At the PBEsol+D3 level, ordered Mg<sub>0.4</sub>Cd<sub>0.2</sub>Zn<sub>0.4</sub>O (R3m, no. 160) (R3m atomic arrangement with 20% mixed pairs) (remark: doubtful: it includes the strain energy of another functional's geometry) shows an energy difference ΔE with respect to the R3m arrangement having 40% dissimilar-atom pairs of -3.220 meV atom⁻¹.